DFT results

With HSE06-D3(BJ)//r2SCAN+rVV10, we obtain for MoF6 adsorbed on a full inhibitor layer of ethanol (bound by EtOH + OH* → C2H5O* + H2O; 3.4 per nm²) on amorphous SiO2 with 4.1 OH per nm² (1.45 nm² cell) (remark: not checked against measurements; one patch of a glass that a learned potential made; the slab has a lower form) a molecular E_ads, negative for exothermic adsorption of -0.41 eV.